DFT results

Crystal, Symmetry, System, Method, Remark, Result
Zr2MoWO10, Cm, -, RPBE+U, doubtful: it includes the strain energy of another functional's geometry, energy of mixing from ZrMoO5 and ZrWO5 in the Pm structure 0.903 meV/atom
chalcopyrite AgInSe2, I-42d, "neutral Ag vacancy, 32-atom cell", r2SCAN, -, mean outward shift of the defect site's first shell of neighbours -0.183 Å; largest shift of a host atom 0.197 Å
ordered Sn0.25Ge0.75I2, #166, "atomically thin sheet, 3-layer slab", LDA, -, cleavage energy 0.14 J/m²
TiCu(11-20), #187, 4.0 Å thick film, MACE-MPA-0 (machine-learned potential), -, surface energy 1.46 J/m²
Hf2ZrS2Se4, P3m1, "Cl substituting for S (next to 3 Hf), 12.5% Cl", PBE+D3(BJ), doubtful, net spin moment of the cell 0.158 μB; largest spin moment on one atom 0.026 μB
SnPtS4, #10, "atomically thin sheet, 2-layer slab", PBE+D3(BJ), -, electron affinity 4.85 eV
NiAsSe, P213, "(001) surface, 8.8 Å film", SevenNet-l3i5 (machine-learned potential), -, surface energy 0.40 J/m²
B20 RuGe, P213, "(001) surface, 7.2 Å film", r2SCAN+rVV10, doubtful: it includes the strain energy of another functional's geometry, surface energy 2.07 J/m²
WGe2, I4/mmm, "(001) surface, 8.3 Å film", PBE, -, mean distance to the nearest neighbour 2.692 Å; distance between the film's outermost nuclei 6.915 Å; shortest distance between two atoms 2.679 Å
CaZnO2, Cmmm, -, MACE-MPA-0 (machine-learned potential), -, volume 15.7 Å³ per atom
lonsdaleite (C), P63/mmc, "(10-11) surface, 16.4 Å film, hydrogen-capped", optB88-vdW, doubtful: it includes the strain energy of another functional's geometry, surface energy relative to the bulk and H2 molecules -0.650 J/m²
W2MoGe3Si3, #8, -, PET-MAD-S 1.6 (machine-learned potential), -, bulk modulus 186 GPa
Hf2Zr3TaN6, #156, "Nb_Hf center (site 2 of 2), 25% Nb substitution", AM05, -, density of states within about 0.4 eV of the Fermi level 0.321 states/eV per atom
Si2GeN4, #11, "S_N center (site 2 of 4), 1 of 16 replaced", PBEsol, -, lattice constant a 7.860 Å; lattice constant b 3.004 Å; lattice constant c 8.006 Å; mean distance from the doped site to its 3 nearest neighbours 2.168 Å; change in volume per atom 4.527 %
TiCu2, -, "thin (001)-oriented layer, around 9 Å in thickness, indices relative to the ordered structure's axes, outermost Cu exchanged for Co", LDA, -, work function 4.54 eV
ZnTiIr2, Fm-3m, -, PBE, -, lattice constant a 6.127 Å